Task: estimate the DFT-r2SCAN result for the Mn_Ga defect in monoclinic gallium oxide (neutral defect on the octahedrally coordinated Ga site, 4 unpaired spins).
Answer: on-site IFC of Mn (softest axis) 13.4 eV/Å², on-site IFC of Mn (intermediate axis) 22.4 eV/Å² and Mn self-force constant along the stiffest principal axis 23.8 eV/Å²

Task: estimate the harmonic transition-state theory on optB88-vdW//rev-vdW-DF2 result for the reaction Ru(cymene)(chd)* → Ru(cyclo[C(CH(CH3)2)CHCHC(CH2)CHCH])(chd)* + H* on Ru(0001) precovered with 7.5 O per nm² (1.59 nm² cell, chd: 1,3-cyclohexadiene, cymene: p-cymene) (remark: the same calculation in rev-vdW-DF2 missed its lab check on clean surfaces' barriers; any barrier to entering the layer is left out; may be too fast, as any rise to the separated fragments isn't counted).
Answer: decadic logarithm of the reactive sticking coefficient at 300 °C in the absence of blocking by the layer 0.0

Task: estimate the DD-PBE0 on HSE06 geometries result for the Zn_Al-Zr_Al complex in α-alumina in R-3c (charge -1, spin 1/2, about C1 symmetry, nucleus: Zn with 6 O at 1.91 to 2.24 Å, part of the defect, 2.82 Å from the atom with the most spin) (remark: the isotropic part lacks core polarization).
Answer: ⁶⁷Zn isotropic hyperfine interaction A_iso -0.05 MHz and ⁶⁷Zn dipolar hyperfine coupling T (A∥ = a_iso + 2T) 0.37 MHz

Task: estimate the r²SCAN on r²SCAN+rVV10 geometries result for a surface Co atom (bonded to H and 7 Si, and to C of the adsorbate; 0.4 Å below the adsorbate-free surface's top heavy atom) beside reacted InMe3 (split into CH3In (on Co and Si), CH3 (on Co and Si) and CH3 (on Si)) on pristine CoSi2(111) terminated by a complete Si–Co–Si triple layer (coverage = 0.91/nm2) (remark: other products may be lower).
Answer: Bader atomic charge q(Co) in the electronic ground state -0.81 e and net Bader charge of the core-ionized cobalt atom, core-hole charge included -0.54 e

Q: What does DFT-r2SCAN give for the Si_Hf-W_Hf complex in monoclinic hafnium oxide (μ_tot(q = -2) = 2 μB, μ_tot(q = -3) = 1 μB, q = -2 in a metastable atomic configuration) (remark: the pair isn't bound at some charges; one charge would lose its carrier to a band; such barriers missed their lab check, and real ones can be far lower)?
A: The classical e⁻ capture barrier (CCD curve crossing, q_initial = -2) is 0.19 eV.

Task: estimate the BEEF-vdW on rev-vdW-DF2 geometries result for an ordered monolayer of the phosphonic acid C11H26NO3P (R-PO(OH)2 → RPO3H* + ½ H2, R = 11-aminoundecyl) on bare Pt(111) (5 molecules per nm², 1 per cell) (remark: this kind of calculation missed its lab check; such changes were mostly too negative; includes a rearrangement of the surface).
Answer: ΔΦ -3.00 eV

Task: estimate the DFT-HSE06 result for Na on Mg's site next to Ti on Mg's site in MgO in Fm-3m (in its lowest form at each charge) (remark: not checked against measurements).
Answer: transition level ε(+/0) measured from the VBM 3.50 eV, pressure dependence of the (+1/0) level above EV, d(ET − EV)/dP 3 meV/GPa and rate of change with pressure of EC − ET for the (+1/0) level 61 meV/GPa

Task: estimate the HISS result for the C_La defect in hexagonal lanthanum oxide in P-3m1 (μ_tot(q = -2) = 1 μB, μ_tot(q = -3) = 2 μB, q = -2 in a metastable atomic configuration) (remark: one charge is never the lowest (negative U); the same atoms are lower as another defect; other motions may carry the capture; the carrier changes its orbital on the way; one vibration describes it poorly; such barriers missed their lab check, and real ones can be far lower).
Answer: non-radiative electron-capture barrier by Marcus theory, starting from charge state -2 0.04 eV

Task: estimate the PBE0-D3(BJ)//ωB97X-D3(BJ) result for the homogeneous gas-phase protolytic reaction between Ti(CH3)Cl3 and CH3OH producing Ti(CH3O)(CH3)Cl2 and HCl (remark: the same calculation in ωB97M-V missed its lab check on activation energies).
Answer: activation enthalpy at 298 K relative to the separated reactants on the singlet surface 11.7 kJ/mol

Task: estimate the r²SCAN on HSE06 geometries result for a complex of a Cl substitutional on C and a vanadium substitutional on Si in 4H-silicon carbide (4H polytype, charge +3, spin 1/2, on the quasi-cubic site of C and the quasi-cubic site of Si, about Cs symmetry, nucleus: C with 4 Si at 1.94 to 2.01 Å and 1 V at 2.22 Å, 2.22 Å from the atom with the most spin).
Answer: net spin within the atom's Voronoi cell 0.021 electrons

Task: estimate the r²SCAN+rVV10 result for wz-GaN:Zn,Si with 16.7% Zn and 16.7% Si as percentages of all cation sites (film orientation (0001), biaxial strain -2%, one Ga32Zn8Si8N48 SQS, switching path: uniform, via layered hexagonal) (remark: this method missed its lab check; real films switch at far lower fields).
Answer: homogeneous-switching coercive field from the path's steepest slope, forward 53.5 MV/cm and intrinsic Ec from the steepest slope of the path (backward) 55.5 MV/cm

Q: What does HISS give for the Rh_Hf defect in ordered Hf0.5Zr0.5O2 in Pc (μ_tot(q = -2) = 1 μB, μ_tot(q = -3) = 0 μB, q = -2 in a metastable atomic configuration) (remark: such values missed their lab check)?
A: The free-to-bound emission linewidth at 0 K (electron capture in charge state -2) is 0.53 eV.

Task: estimate the DFT-r2SCAN result for a Ga atom (neighbours O at 1.84, 1.86, 1.96 and 2.03 Å; H at 1.75 Å; nearest metal In at 2.97 Å; 1.75 Å from the defect) at an O vacancy holding one H (charge +1; as H on metal; the missing O was bonded to 2 In and 2 Ga; nearest metals Ga at 2.0 Å, In at 2.0 Å, In at 2.2 Å, Ga at 2.5 Å and Ga at 3.7 Å) in non-crystalline In-Ga oxide of metal composition In:Ga = 2:1 (remark: such values missed their lab check; a learned potential made the glass).
Answer: ⁷¹Ga quadrupolar coupling constant C_Q -10.0 MHz and EFG asymmetry parameter η 0.31

Q: What does DFT-r2SCAN give for Cl on O's site in monoclinic ZrO2 in P21/c (charge +3, on the O site with 3 Zr at 2.05 to 2.16 Å) (remark: such values missed their lab check, which had only other elements; metastable, as the same atoms form a lower defect)?
A: The initial-state shift in Zr 3d core-electron binding energy (ΔCEBE) from its perfect-crystal value, for a single atom 2.3 Å from the defect center is 0.76 eV, the initial-state shift in Zr 3d core-electron binding energy (ΔCEBE) from its perfect-crystal value, for a single atom 2.5 Å from the defect center is 0.70 eV, the initial-state shift in Zr 3d core-electron binding energy (ΔCEBE) from its perfect-crystal value, for a single atom 2.8 Å from the defect center is 0.66 eV and the initial-state shift in Zr 3d core-electron binding energy (ΔCEBE) from its perfect-crystal value, for a single atom 3.2 Å from the defect center is 0.70 eV.

Task: estimate the rev-vdW-DF2 result for the band of the antisymmetric Hf-Cl stretch of Cl bonded to Hf (mixed with the motion of the slab's own bonds; one mode per cell) at the reacting site after the step N-H* + HfCl4 → N-HfCl3* + HCl on Si(100)-2×1 saturated with one NH2 and one H per dimer (NH2 groups aligned on one side of the row) (cell area 1.2 nm²) (remark: not checked against measurements; the product may have lower forms; less sure, as it couples to atoms that were held).
Answer: IR intensity per cell with the field normal to the surface 1.3 km/mol

Task: estimate the DFT-r2SCAN result for an O vacancy occupied by a single H atom in amorphous In-Ga-Mg-O (In:Ga:Mg = 1:1:1) (site-averaged value) (remark: a learned potential made the glass; not checked against measurements).
Answer: reaction energy per H for filling the vacancy from H2 gas (negative = favorable), charge state 0 when empty and +1 when filled, Fermi level at the CBM -0.05 eV and reaction energy per H for filling the vacancy from H2 gas (negative = favorable), charge state +2 when empty and +1 when filled, Fermi level at the CBM -0.80 eV

Q: What does RPBE//r²SCAN+rVV10 give for Cl-terminated Ge(100)-(2×1) (one Cl on each dimer atom) after adsorption of 1.6 O per nm² (1.28 nm² surface cell) (remark: a rebuilt layer, which a real surface needn't reach; r2SCAN+rVV10 missed its lab check on level shifts)?
A: The modification-induced vacuum level shift, measured against the potential deep inside the slab is 0.10 eV.

Task: estimate the DFT-r2SCAN result for Br on O's site in wurtzite ZnO in P63mc (in its lowest form at each charge) (remark: not checked against measurements).
Answer: Ω_rel for q = +1 with EF at the valence-band maximum 17.9 Å3, charge-state +1 relaxation volume, Fermi level pinned to the conduction band edge 19.5 Å3, dE_f/dε_∥ ((001) biaxial strain, tension positive, charge state +1, EF = E_VBM) -174 meV/% and dE_f/dε (uniaxial stress ∥ [100], tensile ε > 0, q = +1, EF = E_VBM) -46 meV/%

Q: What does r²SCAN+rVV10 give for the etch step (*CH2)Si(CH3)3 + HF(g) + H2O(g) → *CH3 + H2O(g) + SiF(CH3)3(g) (HF breaking the last Si-C back bond, with H2O as the proton's relay) on (101) surface of α-cristobalite SiO2 with a single-silanol density of 4.9 nm⁻² (1.63 nm² surface cell) (remark: not checked against measurements)?
A: The energy change on co-adsorbing the two unreacted molecules (negative means bound) is -1.46 eV, the E(separated products) − E(separated reactants) is -1.37 eV, the reaction energy ΔEr (free reactants to adsorbed products, desorption excluded) is -2.20 eV and the E_des (both gaseous products together) is 0.83 eV.

Task: estimate the DFT-r2SCAN result for a Ga atom (with a share of the trapped electrons; neighbours O at 1.87, 1.90 and 1.94 Å; nearest metal Ga at 2.51 Å; 1.76 Å from the defect) at an O vacancy (charge 0; the missing O was bonded to 2 Ga and 1 Zn; nearest metals Ga at 1.6 Å, Ga at 1.8 Å, Zn at 2.5 Å, Zn at 3.0 Å and Zn at 3.4 Å) in non-crystalline Ga-Zn oxide of metal composition Ga:Zn = 1:5 (remark: such values missed their lab check; a learned potential made the glass).
Answer: ⁷¹Ga quadrupolar coupling constant C_Q -13.4 MHz and EFG asymmetry parameter η 0.30

Q: What does HSE06 on r²SCAN geometries give for a Ga atom (bonded to 4 O; to 5 O without the defect; 2.29 Å from the defect) at an O vacancy (charge +2; the missing O was bonded to 2 In and 2 Ga; nearest metals In at 2.2 Å, Ga at 2.3 Å, Ga at 2.4 Å, In at 2.7 Å and Ga at 3.3 Å) in amorphous InGaZnO4 (remark: such values missed their lab check; a learned potential made the glass)?
A: The ⁷¹Ga quadrupolar coupling constant C_Q is 11.6 MHz.

Task: estimate the rev-vdW-DF2 result for the band of the antisymmetric N-C stretch of CH3 bonded to N (mixed with the rock of CH3 bonded to N; the higher in wavenumber of 2 such; one mode per cell) at the reacting site after the step SiMe3* → SiMe2* + Me* (earlier: SiMe3(NMe2) dissociates at its bond to NMe2) on bare Al(111) (1.1 nm² cell) (remark: such values missed their lab check in r2SCAN+rVV10; the product may have lower forms).
Answer: harmonic frequency 1085 cm^-1

Q: What does binary-encounter-Bethe (BEB) theory on Hartree-Fock orbitals with an ωB97M-V threshold give for gaseous Mo(PhEt)2 (name: bis(ethylbenzene)molybdenum) (remark: not checked against measurements)?
A: The rate coefficient for ionization by electron impact (Maxwell–Boltzmann distribution, k_BT_e = 2 eV) is 6e-15 m³/s, the rate coefficient for ionization by electron impact (Maxwell–Boltzmann distribution, k_BT_e = 3 eV) is 2.4e-14 m³/s and the rate coefficient for ionization by electron impact (Maxwell–Boltzmann distribution, k_BT_e = 5 eV) is 9.5e-14 m³/s.

Q: What does DFT-r2SCAN give for an O atom (of a hydroxyl; neighbours Zn at 1.99 Å (which has 4 O), In at 2.24 Å (4 O), In at 2.44 Å (6 O); H at 0.973 Å; 0.97 Å from the defect) at interstitial H (charge -1; as a hydroxyl; nearest metals Zn at 2.4 Å, In at 2.7 Å, In at 2.8 Å, In at 2.8 Å and Ga at 3.4 Å) in amorphous In-Ga-Zn oxide (In:Ga:Zn = 4:2:3) (remark: such values missed their lab check; a learned potential made the glass; it may ionize in a larger cell; metals trap two of the electrons, and in HSE06 such forms are almost never as stable as charge +1; includes a lasting rearrangement of the glass)?
A: The electric quadrupole coupling constant C_Q of the O-17 nucleus is -6.26 MHz and the EFG asymmetry parameter η is 0.38.

Task: estimate the DFT-r2SCAN result for polar orthorhombic (Pca21) ZrO2 with Y on 12.5% of the cation sites and compensating vacancies on 3.12% of the O sites ((001) film at 0% biaxial strain, one quasi-random Zr28Y4O62 cell, single domain, axis 1 the long one and 3 along the polarization as counted from fluorite) (remark: not checked against measurements; a more distorted form of the stress-free polar phase is lower).
Answer: d33,f (clamped film, out-of-plane) -2.25 pm/V

Task: estimate the result of a collision-limit estimate on ωB97M(2)//PBE0-D3(BJ) for the gas-phase reaction Hf(iPr)(OMe)3 → Hf(OMe)3 + iPr (remark: not checked against measurements).
Answer: upper bound on log10(k∞/s⁻¹) at 200 °C -11.3, upper bound on log10(k∞/s⁻¹) at 300 °C -5.8 and upper bound on log10(k∞/s⁻¹) at 400 °C -1.9

Task: estimate the PBEsol on HSE06 geometries result for the Si_Al-Va_Al complex in wurtzite aluminum nitride (charge -1, spin 1/2, about C1 symmetry, nucleus: Al with 4 N at 1.87 to 1.90 Å, 1.87 Å from the atom with the most spin, the higher in isotropic coupling's size of 2 such) (remark: the isotropic part lacks core polarization).
Answer: isotropic ²⁷Al HFCC -21.4 MHz and ²⁷Al anisotropic hyperfine constant b (A∥ = a + 2b) 0.71 MHz

Q: What does r²SCAN+rVV10 give for the band of the C-C stretch of CH bonded to two C and Pt (mixed with the scissor of CH2 bonded to C and Ir; the lower in wavenumber of 2 such; one mode per cell) at the reacting site after the step Pt(MeCp)Me3 → C9H15Pt* + H* (Pt(MeCp)Me3 dissociates at a C-H bond of the ring's methyl) on Ir(111) with 0.25 ML of O in fcc hollows, (2×2) (cell area 1.0 nm²) (remark: not checked against measurements; the product may have lower forms)?
A: The IR intensity per cell with the field normal to the surface is 10 km/mol.

Q: What does r²SCAN+rVV10 give for the Te_S defect in 1T-hafnium disulfide?
A: The N_unpaired (q = +1) is 1 and the N_unpaired (q = 0) is 0.0.

Task: estimate the RPBE//rev-vdW-DF2 result for a Ta(CH3)3Cl2 adsorbate on Si-terminated TaSi2(10-12) bearing 7.9 Cl atoms nm⁻² (surface cell area 1.53 nm²) (remark: the same calculation in rev-vdW-DF2 missed its lab check on clean surfaces; the surface itself rearranges; the layer rearranges into a lower form than its reference; may include a further rebuilding of the surface).
Answer: chemisorption or physisorption energy (negative if bound) 0.27 eV

Q: What does G0W0@ωB97X-D3(BJ)//ωB97X-D3(BJ) give for gaseous Ni(OH)(dmamp) (name: (1-dimethylamino-2-methyl-2-propoxo)(hydroxo)nickel) (remark: not checked against measurements)?
A: The binding energy of the occupied level numbered 25 from the HOMO, degenerate sets counted once is 13.6 eV, the binding energy of the occupied level numbered 26 from the HOMO, degenerate sets counted once is 13.7 eV, the binding energy of the occupied level numbered 27 from the HOMO, degenerate sets counted once is 14.3 eV, the binding energy of the occupied level numbered 28 from the HOMO, degenerate sets counted once is 14.5 eV, the binding energy of the occupied level numbered 29 from the HOMO, degenerate sets counted once is 14.5 eV and the binding energy of the occupied level numbered 30 from the HOMO, degenerate sets counted once is 14.9 eV.

Q: What does rev-vdW-DF2 give for SiH2CH3 adsorbed on Si-terminated MnP-type RhSi(011) (axes b < a < c) precovered with 4.4 PF3 per nm² (1.58 nm² cell) (remark: this method missed its lab check on clean surfaces)?
A: The E_f [CH4(g)/SiH4(g)/H2(g) reference] is -0.23 eV and the ΔΔE_ads vs. clean surface (positive = weaker binding) is 0.79 eV.